Calculated properties

| compound | space group | case | functional | remark | result |
|---|---|---|---|---|---|
| trigonal HfMoS<sub>3</sub>Te | P3m1, trigonal | at 1 GPa | HSE06+D3(BJ) | - | calculated band gap 0.00 eV |
| orthorhombic TaZrC<sub>2</sub> | Pmmn, orthorhombic | - | PET-OMAD-S (machine-learned potential) | - | formation energy -0.87 eV per atom |
| orthorhombic ZrTe | Pnma, orthorhombic | on the lattice of TiTe | PBEsol | without LO-TO splitting | highest zone-center phonon frequency 282 cm⁻¹ |
| monoclinic Pt<sub>4</sub>Ag | C2/m, monoclinic | - | PBEsol | - | lattice constant a 4.771 Å; lattice constant b 2.761 Å; lattice constant c 11.69 Å; density 19.33 g/cm³; mean distance to the nearest neighbour 2.756 Å; mean distance from Ag to its 12 nearest neighbours 2.800 Å |
| tetragonal Ni<sub>5</sub>Au | P4/mmm, tetragonal | - | PBEsol | - | volume 11.6 Å³ per atom |
| hexagonal ZrNiAuAl | P-6m2, hexagonal | - | HSE06 | - | calculated band gap 0.00 eV |
| InGaAl2Sb4 | P-4m2 | at a pressure of 1 GPa | HSE06 | - | calculated band gap 1.19 eV |
| tetragonal LaFe<sub>2</sub>Ge<sub>2</sub> | I4/mmm, tetragonal | +1.6% uniaxial strain along [100] | LDA | - | volume 16.4 Å³ per atom |
| monoclinic InGaBAs<sub>3</sub> | Cm, monoclinic | - | CAM-B3LYP | - | calculated smallest direct gap 3.313 eV |
| rhombohedral Sn<sub>4</sub>SiGe<sub>5</sub> | R3m, rhombohedral | at 0.5 GPa | PET-OMAD-S (machine-learned potential) | - | lowest optical phonon at the zone centre (negative if imaginary) 28.61 cm⁻¹ |
| CdZn2SSe2 | Cm | +1% uniaxial strain along [100] | PBEsol | without LO-TO splitting | highest zone-center phonon frequency 297 cm⁻¹ |
| rhombohedral SrPbF<sub>6</sub> | R-3, rhombohedral | +4.5% shear strain between [1-100] and [11-20] | PBEsol | - | calculated smallest direct gap 3.815 eV |